Computed values

hydroxylated (101) face of α-cristobalite SiO2 with 4.9 OH nm⁻² present as single silanols, band of the Hf-Cl stretch of Cl bonded to Hf (mixed with the motion of the slab's own bonds; 3 modes per cell) at the reacting site after the step Al-O-H* + HfCl4 → Al-O-HfCl3* + HCl (earlier: AlMe3 monomer binds at O-H and loses Me as CH4, then H2O replaces the grafted group's Me with OH, releasing CH4 (twice)), 1.6 nm² supercell
functional: GGA-PBEsol
remark: the product may have lower forms
mean bond distance of the stretching bonds: 2.332 Å